* CaYGa4 (I-4m2): r²SCAN average Bader volume per Ca atom 14.4 Å³, average Bader volume per Y atom 17.5 Å³, average Bader volume per Ga atom 24.4 Å³
* Au6GaAl3 (P21/m): r²SCAN average Bader volume per Au atom 23.4 Å³, average Bader volume per Ga atom 13.2 Å³, average Bader volume per Al atom 6.8 Å³
* tetragonal K2 Si1 Te5 (I4/mcm, No. 140): r2SCAN+rVV10 average Bader volume per K atom 21.9 Å³, average Bader volume per Si atom 16.1 Å³, average Bader volume per Te atom 41.6 Å³
* trigonal Ag1 Ga2 Sc3 (P3̄m1, No. 164): r²SCAN average Bader volume per Sc atom 12.2 Å³, average Bader volume per Ag atom 25.8 Å³, average Bader volume per Ga atom 26.4 Å³
* tetragonal Ba2 Ge3 Pd4 Sn1 (P4̄m2, No. 115): r²SCAN average Bader volume per Ba atom 24.7 Å³, average Bader volume per Pd atom 21.9 Å³, average Bader volume per Sn atom 22.2 Å³, average Bader volume per Ge atom 19.9 Å³
* orthorhombic Cr2 V3 W3 (Immm, No. 71): r²SCAN average Bader volume per V atom 10.6 Å³, average Bader volume per W atom 18.2 Å³, average Bader volume per Cr atom 12.1 Å³
* ErMnO3 (P63cm): r2SCAN+U average Bader volume per Er atom 12.1 Å³, average Bader volume per Mn atom 9.2 Å³, average Bader volume per O atom 13.1 Å³
* orthorhombic Br1 Sb1 Se1 (Pnma, No. 62): r2SCAN+rVV10 average Bader volume per Sb atom 23.1 Å³, average Bader volume per Se atom 29.0 Å³, average Bader volume per Br atom 34.6 Å³
* RbTlTe (Pnma): r2SCAN+rVV10 average Bader volume per Rb atom 30.1 Å³, average Bader volume per Tl atom 36.3 Å³, average Bader volume per Te atom 51.0 Å³
* triclinic Ba4 O12 Pu3 Zn1 (P1̄, No. 2): r2SCAN+U average Bader volume per Ba atom 23.6 Å³, average Bader volume per Zn atom 10.0 Å³, average Bader volume per Pu atom 14.6 Å³, average Bader volume per O atom 14.3 Å³
* C18H7F5 (C2/c): r2SCAN+rVV10 average Bader volume per C atom 10.1 Å³, average Bader volume per H atom 6.9 Å³, average Bader volume per F atom 15.9 Å³
* triclinic C₁₆H₁₄N₂O₃S (P1̄, No. 2): r2SCAN+rVV10 average Bader volume per C atom 10.4 Å³, average Bader volume per H atom 6.0 Å³, average Bader volume per O atom 16.4 Å³, average Bader volume per N atom 15.0 Å³, average Bader volume per S atom 5.5 Å³
* CrSiO3 (C2/c): r2SCAN+U average Bader volume per Cr atom 10.9 Å³, average Bader volume per Si atom 2.8 Å³, average Bader volume per O atom 14.6 Å³
* orthorhombic Pt5 Y3 (Cmmm, No. 65): r²SCAN average Bader volume per Y atom 13.3 Å³, average Bader volume per Pt atom 23.1 Å³
* triclinic C₁₉H₁₃ClN₂O₂ (P1̄, No. 2): r2SCAN+rVV10 average Bader volume per C atom 10.3 Å³, average Bader volume per H atom 6.3 Å³, average Bader volume per O atom 18.6 Å³, average Bader volume per N atom 10.1 Å³, average Bader volume per Cl atom 30.1 Å³
* tetragonal Mg4 Y1 (I4/m, No. 87): r²SCAN average Bader volume per Y atom 24.8 Å³, average Bader volume per Mg atom 24.6 Å³
* Ca3MnNi8 (R3m): r²SCAN average Bader volume per Ca atom 12.0 Å³, average Bader volume per Mn atom 14.0 Å³, average Bader volume per Ni atom 15.2 Å³
* monoclinic In1 Sc8 Zr2 (C2/m, No. 12): r²SCAN average Bader volume per Sc atom 17.7 Å³, average Bader volume per Zr atom 39.7 Å³, average Bader volume per In atom 41.8 Å³
* tetragonal Ca1 Hf4 Ir5 (P4/mmm, No. 123): r²SCAN average Bader volume per Ca atom 13.2 Å³, average Bader volume per Hf atom 12.1 Å³, average Bader volume per Ir atom 24.0 Å³
* RbK2InCl4 (P2/m): r2SCAN+rVV10 average Bader volume per Rb atom 27.9 Å³, average Bader volume per K atom 21.3 Å³, average Bader volume per In atom 32.4 Å³, average Bader volume per Cl atom 37.8 Å³
* monoclinic S4 U1 Y1 (C2/m, No. 12): r2SCAN+rVV10 average Bader volume per Y atom 14.6 Å³, average Bader volume per U atom 18.4 Å³, average Bader volume per S atom 31.2 Å³
* tetragonal AgInSe₂: r2SCAN+rVV10 average Bader volume per Ag atom 23.9 Å³, average Bader volume per In atom 21.2 Å³, average Bader volume per Se atom 32.7 Å³
* Ir2HfSn (P63/mmc): r²SCAN average Bader volume per Hf atom 13.2 Å³, average Bader volume per Ir atom 21.2 Å³, average Bader volume per Sn atom 16.4 Å³
* trigonal Cl6 K1 Mg1 Np1 (P3̄1c, No. 163): r2SCAN+U average Bader volume per K atom 22.5 Å³, average Bader volume per Mg atom 5.6 Å³, average Bader volume per Np atom 21.6 Å³, average Bader volume per Cl atom 35.9 Å³